r2SCAN run on IrSnU(10-10) in P-62m, thickness t = 12.6 Å (remark: doubtful: it includes the strain energy of another functional's geometry) finished: surface energy γ = 1.60 J m-2
HSE12 run on AlGaSe4Sr(101) in P4/nbm, thickness t = 12.0 Å (remark: doubtful: it includes the strain energy of another functional's geometry) finished: surface energy γ = 0.58 J m-2
PET-OMat-S (machine-learned potential) run on Ta5W4Pt in P4/mmm, (110) surface, 9.1 Å film finished: surface energy γ = 2.59 J m-2
PBEsol run on CHfNTi(110) in P4/mmm, thickness t = 6.6 Å finished: surface energy γ = 1.76 J m-2
PBEsol run on Ac4Cl5Co(100) in Immm, thickness t = 8.0 Å finished: surface energy γ = 0.61 J m-2
SevenNet-0 (machine-learned potential) run on hexagonal titanium diboride(10-11), thickness t = 6.1 Å finished: surface energy γ = 2.62 J m-2
r²SCAN+rVV10 run on BrLiO2Po(010) in P2_1/m, thickness t = 8.2 Å finished: surface energy γ = 0.53 J m-2
optPBE-vdW run on BaC2Mn2(100) in I4/mmm, thickness t = 8.9 Å (remark: doubtful: it includes the strain energy of another functional's geometry) finished: surface energy γ = 1.69 J m-2
HSE06 run on alpha-magnesium sesquicarbide(100), thickness t = 10.5 Å finished: surface energy γ = 1.43 J m-2
MS-PBEl run on SnTe3(101) in P4/nmm, thickness t = 8.3 Å (remark: doubtful: it includes the strain energy of another functional's geometry) finished: surface energy γ = 0.20 J m-2
PET-OMAD-S (machine-learned potential) run on Cu2Pd(001) in I4/mmm, thickness t = 13.4 Å finished: surface energy γ = 1.93 J m-2
PET-OMat-S (machine-learned potential) run on InRhY(10-10) in P-62m, thickness t = 6.4 Å finished: surface energy γ = 1.14 J m-2
BEEF-vdW run on Co2Ga5La(010) in Immm, thickness t = 17.1 Å (remark: doubtful: it includes the strain energy of another functional's geometry) finished: surface energy γ = 1.20 J m-2
PBEsol run on In5Pt(100) in I4/mcm, thickness t = 10.5 Å finished: surface energy γ = 0.67 J m-2
PBEsol run on Mg2Au2Ag in P4/mbm, (100) surface, 11.2 Å film finished: surface energy γ = 1.20 J m-2
PBEsol run on Zr2CoGa3 in P63/mmc, (10-10) surface, 13.5 Å film finished: surface energy γ = 1.69 J m-2
HISS run on MgNi2Al in Fm-3m, (110) surface, 4.1 Å film (remark: doubtful: it includes the strain energy of another functional's geometry) finished: surface energy γ = 1.38 J m-2
vdW-DF2 run on AuNSr2(11-20) in R-3m, thickness t = 7.6 Å (remark: doubtful: it includes the strain energy of another functional's geometry) finished: surface energy γ = 0.68 J m-2
HSE06 run on scandium sesquisulfide(10-10) in R-3c, thickness t = 7.4 Å finished: surface energy γ = 0.54 J m-2
r2SCAN run on Au2CuTe4(001) in C2/m, thickness t = 12.1 Å (remark: doubtful: it includes the strain energy of another functional's geometry) finished: surface energy γ = 0.13 J m-2
PBEsol run on Cd2Hg2Te5Zn(100) in I-4m2, thickness t = 4.5 Å finished: surface energy γ = 0.20 J m-2
PBEsol run on Ca3Pt4Si2 in C2/m, (010) surface, 8.5 Å film finished: surface energy γ = 1.22 J m-2
SevenNet-0 (machine-learned potential) run on ordered Mg0.2Cd0.8O(110) in I4/mmm, thickness t = 4.6 Å finished: surface energy γ = 0.51 J m-2
optPBE-vdW run on AgAu2Mg4Rh(11-20) in R-3m, thickness t = 11.3 Å (remark: doubtful: it includes the strain energy of another functional's geometry) finished: surface energy γ = 1.03 J m-2